Crystal, Symmetry, Case, Method, Remark, Result
trigonal O6 Pb1 Ru1 Te1, No. 149, "neutral point defect Pb_i, periodic cell with 27 atoms", BEEF-vdW, -, net spin magnetic moment per cell 4 μB; largest atomic spin magnetic moment 1.242 μB
tetragonal Ag1 Zn2 Zr3, No. 123, "vanadium-for-zirconium substitution (13-fold site), site fraction 1/12", MS-PBEl, doubtful, net spin magnetic moment per cell 0.993 μB
chalcopyrite CuBS2, -, "point defect Ge_Cu, site fraction 1/8", HSE, doubtful, net spin magnetic moment per cell 0.500 μB; largest atomic spin magnetic moment 0.122 μB
tetragonal Ru1 Sc4 Zn1, No. 123, "neutral point defect Ru_Sc (4-fold site), periodic cell with 24 atoms", GGA-PBEsol, "doubtful: the moment doesn't fit the electron count, so bands are partly filled on this k-mesh", net spin magnetic moment per cell 2.485 μB; largest atomic spin magnetic moment 0.382 μB
K2Li2RhO4, C2/m, "Se substituting for O (3-fold site), 1 in 16", MS1, -, net spin magnetic moment per cell 4 μB; largest atomic spin magnetic moment 0.652 μB
tetragonal B1 P1 Se4, No. 82, "neutral point defect Se_B, periodic cell with 30 atoms", GGA-PBEsol, "doubtful: the moment doesn't fit the electron count, so bands are partly filled on this k-mesh", net spin magnetic moment per cell 0.690 μB; largest atomic spin magnetic moment 0.146 μB
monoclinic Cr5 Cs1 Se8, No. 12, "neutral point defect v_Se (site 4 of 4), periodic cell with 28 atoms", optPBE-vdW, -, net spin magnetic moment per cell 32.01 μB; largest atomic spin magnetic moment 3.389 μB
orthorhombic Ag3 P1 Se4, No. 31, "point defect Ni_Ag (site 2 of 2), site fraction 1/12", r²SCAN, -, net spin magnetic moment per cell 1 μB; largest atomic spin magnetic moment 0.834 μB
cubic BAs, F-43m, "Mn substituting for B, 1 in 27", r²SCAN, -, net spin magnetic moment per cell 4 μB; largest atomic spin magnetic moment 3.533 μB
Cs2SrCdCl6, Fm-3m, "neutral Cl vacancy, 30-atom cell", vdW-DF2, "doubtful: a missing or small moment may come from starting with too little spin, or none", net spin magnetic moment per cell 0.000 μB; largest atomic spin magnetic moment 0.000 μB
triclinic B1 Li1 O3 Zn1, No. 2, "point defect Ge_B (site 2 of 2), site fraction 1/8", AM05, -, net spin magnetic moment per cell 1 μB; largest atomic spin magnetic moment 0.282 μB
cubic Cu3 Gd3 Sb4, No. 220, "neutral point defect v_Gd, periodic cell with 40 atoms", r²SCAN, doubtful, net spin magnetic moment per cell 76.98 μB; largest atomic spin magnetic moment 7.070 μB
monoclinic As1 S2 Sb2, No. 12, "point defect Cr_Sb (3-fold site), site fraction 1/12", GGA-PBEsol, -, net spin magnetic moment per cell 3 μB; largest atomic spin magnetic moment 3.466 μB
Rh2O3(II)-type aluminium oxide, -, "point defect Ce_Al, site fraction 1/16", optB88-vdW+U+SOC, -, net spin magnetic moment per cell 0.972 μB; largest atomic spin magnetic moment 0.955 μB; maximum absolute site-resolved orbital moment m_orb 0.423 μB
LiNbO3-type magnesium metatitanate, -, "point defect Br_O, site fraction 1/24", TPSS, -, net spin magnetic moment per cell 1 μB; largest atomic spin magnetic moment 0.668 μB
tetragonal Br6 Cs2 Fe1 Na1, No. 139, "point defect Ra_Cs, site fraction 1/6", r2SCAN+rVV10, not the ground state, net spin magnetic moment per cell 14 μB; largest atomic spin magnetic moment 3.977 μB
cubic hafnium vanadate, No. 205, "point defect Ge_V, site fraction 1/8", r2SCAN+rVV10, -, net spin magnetic moment per cell 1 μB; largest atomic spin magnetic moment 0.117 μB
rhombohedral La2 O6 Ru1 Sr1, No. 148, "point defect Cl_O, site fraction 1/24", N12-SX, -, net spin magnetic moment per cell 7 μB; largest atomic spin magnetic moment 1.587 μB
hexagonal KCrO2 (potassium chromite), No. 194, "neutral point defect v_O, periodic cell with 32 atoms", GGA-PBEsol, not the ground state, net spin magnetic moment per cell 24 μB; largest atomic spin magnetic moment 2.570 μB
cubic Bi4Si3O12 (bismuth orthosilicate), No. 220, "point defect Cd_Bi, site fraction 1/8", GGA-PBEsol, "doubtful: the moment doesn't fit the electron count, so bands are partly filled on this k-mesh", net spin magnetic moment per cell 0.835 μB; largest atomic spin magnetic moment 0.045 μB
trigonal Cd6 Se5 Te3 Zn2, No. 156, "point defect Sb_Se (site 2 of 5), site fraction 1/15", r²SCAN, "doubtful: the moment doesn't fit the electron count, so bands are partly filled on this k-mesh", net spin magnetic moment per cell 0.554 μB; largest atomic spin magnetic moment 0.108 μB
CoCl3, -, "neutral Co vacancy in a sheet, 32-atom cell", r2SCAN+rVV10, doubtful: the cell isn't fully relaxed, net spin magnetic moment per cell 7 μB; largest atomic spin magnetic moment 2.858 μB
triclinic In3 N2 P1, No. 1, "neutral point defect N_i, periodic cell with 24 atoms", rev-vdW-DF2, "doubtful: the moment doesn't fit the electron count, so bands are partly filled on this k-mesh", net spin magnetic moment per cell 1.179 μB; largest atomic spin magnetic moment 0.315 μB
beta-indium(II) selenide, No. 194, "point defect Be_Se, site fraction 1/16", HSE06+D3(BJ), doubtful, net spin magnetic moment per cell 0.500 μB; largest atomic spin magnetic moment 0.095 μB
orthorhombic Bi3 O7 Ta1, No. 20, "neutral point defect v_Ta, periodic cell with 44 atoms", TASK, -, net spin magnetic moment per cell 0.999 μB; largest atomic spin magnetic moment 0.152 μB
tetragonal N8 Sc7 Y1, No. 123, "point defect C_N (site 3 of 5), dopant: C, 6.25%", r2SCAN+D3(BJ)-ATM, doubtful, net spin magnetic moment per cell 0.130 μB; largest atomic spin magnetic moment 0.056 μB
triclinic Na2CaP2O7 (disodium calcium diphosphate), No. 2, "point defect Ge_P (site 2 of 2), site fraction 1/8", r²SCAN, -, net spin magnetic moment per cell 1 μB; largest atomic spin magnetic moment 0.628 μB
Rb2NiS2, Immm, "As substituting for S, 25% As", SCAN, -, net spin magnetic moment per cell 1 μB; largest atomic spin magnetic moment 0.408 μB
CdI2-type vanadium(IV) telluride, -, "point defect Ta_V, site fraction 1/9", BEEF-vdW, doubtful, net spin magnetic moment per cell 10.31 μB
tetragonal MnC4N6 (manganese(II) dicyanamide), No. 136, "point defect O_N (next to 1 C), site fraction 1/24", mBEEF, "not the ground state; doubtful: the run may have ended in a false, metastable or unconverged electronic or spin state", net spin magnetic moment per cell 19 μB
phenacite-type germanium(IV) nitride, -, "point defect Rh_Ge, site fraction 1/18", GGA-PBEsol, -, net spin magnetic moment per cell 1 μB
monoclinic Hf1 O8 Si1 Ti2, No. 3, "neutral point defect v_Ti (site 1 of 2), periodic cell with 24 atoms", r²SCAN, -, net spin magnetic moment per cell 4 μB; largest atomic spin magnetic moment 0.726 μB